When defect complex V_O + 2 H near the heterointerface of a monoclinic HfO2(001) film on amorphous SiO2 (2.5 Å from interface 1 in m-HfO2) is calculated with r2SCAN (remark: one site in one model; the passivant doesn't stay bonded at the defect; its depth differs with its charge; the same calculation in HSE06 missed its lab check), the +4/+2 transition energy with respect to the valence-band top of monoclinic HfO2 is 1.23 eV.